Calculated properties

Q: What does PET-OMat-S (machine-learned potential) give for Al₃GaNb₄Ru₄V₄ (No. 215)?
A: The lowest q = 0 optical phonon frequency ν_opt (minus sign if imaginary) is 134.2 cm-1.

Q: What does r2SCAN give for Li₂O₈Ti₃Zn (No. 198) (under biaxial strain of +1.6% in the (001) plane, other dimensions fixed)?
A: The lowest q = 0 optical phonon frequency ν_opt (minus sign if imaginary) is 84.00 cm-1, the relative permittivity ε_r (electronic contribution, averaged over directions) is 4.555 and the static refractive index n(0) averaged over directions is 2.134.

Q: What does PET-OMAD-S (machine-learned potential) give for Tl2PdSe2 (Immm)?
A: The lowest q = 0 optical phonon frequency ν_opt (minus sign if imaginary) is 21.94 cm-1.

Task: estimate the MACE-MPA-0 (machine-learned potential) result for Ba₂Zn₃ (No. 166).
Answer: lowest q = 0 optical phonon frequency ν_opt (minus sign if imaginary) 54.13 cm-1

Q: What does PET-OMat-S (machine-learned potential) give for AlAsC₂Hf₄ (No. 187)?
A: The lowest q = 0 optical phonon frequency ν_opt (minus sign if imaginary) is 62.42 cm-1.

Q: What does PBEsol give for CuPPt₅ (No. 123)?
A: The lowest q = 0 optical phonon frequency ν_opt (minus sign if imaginary) is 58.31 cm-1.

Task: estimate the MACE-MPA-0 (machine-learned potential) result for Co₂Ge₄NiRu (No. 6).
Answer: lowest q = 0 optical phonon frequency ν_opt (minus sign if imaginary) 98.11 cm-1

Q: What does SevenNet-0 (machine-learned potential) give for SrMnSi (P4/nmm)?
A: The lowest q = 0 optical phonon frequency ν_opt (minus sign if imaginary) is 70.05 cm-1.

Task: estimate the vdW-DF-cx result for AgSbSn (No. 216).
Answer: lowest q = 0 optical phonon frequency ν_opt (minus sign if imaginary) 64.99 cm-1

Task: estimate the BEEF-vdW result for Cd₂O₄Pt (No. 65).
Answer: lowest q = 0 optical phonon frequency ν_opt (minus sign if imaginary) 63.72 cm-1

Task: estimate the PBEsol result for O₁₅SrV₁₀ (No. 64) (uniaxially strained by +2% along [010]).
Answer: lowest q = 0 optical phonon frequency ν_opt (minus sign if imaginary) -34.11 cm-1

Q: What does PET-OMat-S (machine-learned potential) give for C₂Nb₂Ta (No. 15)?
A: The lowest q = 0 optical phonon frequency ν_opt (minus sign if imaginary) is 140.7 cm-1.

Q: What does PET-OMat-S (machine-learned potential) give for AuCuSb (No. 216)?
A: The lowest q = 0 optical phonon frequency ν_opt (minus sign if imaginary) is 77.28 cm-1.

Q: What does SevenNet-l3i5 (machine-learned potential) give for Bi₂CaNbO₆ (No. 146)?
A: The lowest q = 0 optical phonon frequency ν_opt (minus sign if imaginary) is 67.37 cm-1.

Task: estimate the MACE-MPA-0 (machine-learned potential) result for CaLa₂O₄ (No. 227).
Answer: lowest q = 0 optical phonon frequency ν_opt (minus sign if imaginary) 57.75 cm-1

Q: What does MACE-MPA-0 (machine-learned potential) give for CuNiSr₂ (No. 194)?
A: The lowest q = 0 optical phonon frequency ν_opt (minus sign if imaginary) is 19.29 cm-1.

Q: What does MACE-MPA-0 (machine-learned potential) give for Al₂BP₄Sc (No. 44)?
A: The lowest q = 0 optical phonon frequency ν_opt (minus sign if imaginary) is 49.35 cm-1.

Task: estimate the PET-OMAD-S (machine-learned potential) result for PbSe₂Zn (No. 122).
Answer: lowest q = 0 optical phonon frequency ν_opt (minus sign if imaginary) 41.34 cm-1

Q: What does PBEsol give for AgMgPd₂ (No. 225)?
A: The lowest q = 0 optical phonon frequency ν_opt (minus sign if imaginary) is 131.6 cm-1.

Q: What does r2SCAN give for LaO₉Ta₃ (No. 62)?
A: The lowest q = 0 optical phonon frequency ν_opt (minus sign if imaginary) is 14.78 cm-1, the relative permittivity ε_r (electronic contribution, averaged over directions) is 5.156 and the static refractive index n(0) averaged over directions is 2.271.

Q: What does MACE-MPA-0 (machine-learned potential) give for Ag₅Cr (No. 65)?
A: The lowest q = 0 optical phonon frequency ν_opt (minus sign if imaginary) is 88.76 cm-1.

Q: What does PBEsol give for Al₃Mn₂Ru (No. 123)?
A: The lowest q = 0 optical phonon frequency ν_opt (minus sign if imaginary) is 142.7 cm-1.

Q: What does SevenNet-0 (machine-learned potential) give for AlCa₂O₆Rh (No. 12)?
A: The lowest q = 0 optical phonon frequency ν_opt (minus sign if imaginary) is 78.11 cm-1.

Q: What does HSE06 give for KNCO (R3m)?
A: The lowest q = 0 optical phonon frequency ν_opt (minus sign if imaginary) is 110.3 cm-1.